{"formula": "tetragonal Mn2 O7 Os2", "sg": "I4122, tetragonal", "xc": "r²SCAN+U", "compression modulus [GPa]": 162}